{"formula": "Li3CuBe2Se4", "sg": "I-42m", "xc": "r2SCANh", "computed least direct gap [eV]": 2.79, "density [g/cm³]": 4.14}
{"formula": "rhombohedral CsTl₃F₄", "sg": "R3m", "xc": "r2SCAN meta-GGA", "computed least direct gap [eV]": 3.07}
{"formula": "triclinic Al₃O₄F", "sg": "P-1", "xc": "HSE06 hybrid DFT", "computed least direct gap [eV]": 8.26}
{"formula": "monoclinic AgCuSiS₃", "sg": "Cc", "xc": "r2SCANh", "computed least direct gap [eV]": 2.54, "density [g/cm³]": 4.26}
{"formula": "rhombohedral ZrAl₄C₄", "sg": "R-3m", "xc": "r2SCAN meta-GGA", "computed least direct gap [eV]": 0.81}
{"formula": "hexagonal CuF₃", "sg": "P6₃22", "xc": "r2SCAN meta-GGA", "computed least direct gap [eV]": 1.71}
{"formula": "tetragonal GeF₄", "sg": "I4/mmm", "case": "no spin", "xc": "r2SCAN meta-GGA", "computed least direct gap [eV]": 5.22}
{"formula": "BiTeF", "sg": "R3m", "xc": "r2SCAN+rVV10", "computed least direct gap [eV]": 1.71}